Formula  Space group  Case  Theory  Remark  Result
rutile GeO$_2$  P4$_2$/mnm  substitutional Sb impurity at the Ge site next to an O vacancy defect, charge +1, atom: Sb with 5 O at 2.00 to 2.11 Å, part of the defect  r2SCAN ΔSCF  such values missed their lab check, which had only other elements  core-level Sb 3d binding-energy shift (relative to Sb on Ge's site at charge +1) -1.15 eV; initial-state part of the Sb 3d shift (relative to Sb on Ge's site at charge +1) -0.90 eV; final-state (screening) part of the Sb 3d shift (relative to Sb on Ge's site at charge +1) -0.25 eV
c-Si  -  substitutional In dopant next to a substitutional Te dopant, net magnetization 0 μB (q = +1), 1 μB (q = 0)  DD-r2SCAN  depends on the cell's size; such values missed their lab check  relaxation energy (charge +1, from the geometry of charge 0) 0.04 eV; Huang Rhys factor (charge +1, from the geometry of charge 0) 3.2; effective phonon energy (charge +1, along the +1/0 configuration coordinate) 14 meV; relaxation energy (charge 0, from the geometry of charge +1) 0.03 eV; Huang Rhys factor (charge 0, from the geometry of charge +1) 2.7; effective phonon energy (charge 0, along the +1/0 configuration coordinate) 12 meV
Pd2Si  P-62m  He trapped at a vacancy of Si, the lowest of the inequivalent Si sites  r2SCAN  not checked against measurements  log10 of the vacancies per host atom needed to trap half of the He (100 °C) -14.7; log10 of the vacancies per host atom needed to trap half of the He (400 °C) -8.6; log10 of the vacancies per host atom needed to trap half of the He (800 °C) -5.7
MFM capacitor at 0 V (ferroelectric: Pca21 Hf$_{0.5}$Zr$_{0.5}$O$_2$ (001), both electrodes: Si-terminated MoSi$_2$ (001))  -  8 cation planes thick, ordered alloy, tetragonal MoSi2 strained to fit the film, abrupt single-domain model, polarization counted from cubic fluorite  LDA on r2SCAN+rVV10 geometries  the same calculation in r2SCAN+rVV10 missed its lab check; includes any change in the interface's bonding  change in the electron barrier on polarization switching (pointing away from the electrode minus toward it) -0.90 eV
CH$_3$CH(CH$_3$)N* → CH$_3$C(CH$_3$)N* + H* on the Al-terminated NiAl(100) surface  -  -  RPBE//rev-vdW-DF2  -  activation barrier from the adsorbed reactant 0.31 eV
Mo/o-Hf$_{0.5}$Zr$_{0.5}$O$_2$/Mo stack in short circuit ((001)-oriented Pca2_1 film, (110)-oriented metal)  -  8 cation planes thick, ordered alloy, bcc Mo strained to fit the film, abrupt single-domain model, polarization counted from cubic fluorite, with Zr in place of all the outermost cations at its top interface, polarized away from the top interface  r2SCAN+rVV10  not checked against measurements  out-of-plane zero-field polarization of the structure in the film's middle (counted from cubic fluorite) 51.6 μC/cm²; electric displacement field in the film's middle 50.8 μC/cm²; out-of-plane strain in the film's middle (relative to the bulk at the same in-plane lattice) 0.0 %; mean out-of-plane polar cation-anion offset in the bulk 0.29 Å
gallium zinc oxide (amorphous, 1 Ga per 5 Zn)  -  O atom (bonded to 4 Zn at 1.95 to 2.06 Å) (the lower in coupling of 2 such), sample 6, generated by quenching, no defect introduced  LAK on r2SCAN geometries  such values missed their lab check; a learned potential made the glass  quadrupole coupling C_Q of ¹⁷O -1.57 MHz
monoclinic Ga$_2$O$_3$  -  substitutional Be impurity at the Ga site next to a substitutional Sn impurity at the Ga site, energetically preferred configuration in each charge state  HSE06  the supercell may bias an open shell's anisotropy; not checked against measurements  change in formation energy at a hydrostatic volume change of -1.5% (charge +1, Fermi level at the valence band top) -7 meV; change in formation energy at a hydrostatic volume change of +1.5% (charge +1, Fermi level at the valence band top) 2 meV; change in formation energy at -2% biaxial strain in the (001) plane (charge +1, Fermi level at the valence band top) -89 meV; change in formation energy at +2% biaxial strain in the (001) plane (charge +1, Fermi level at the valence band top) 164 meV; change in formation energy at -1% strain under uniaxial stress along [100] (charge +1, Fermi level at the valence band top) -17 meV; change in formation energy at +1% strain under uniaxial stress along [100] (charge +1, Fermi level at the valence band top) 18 meV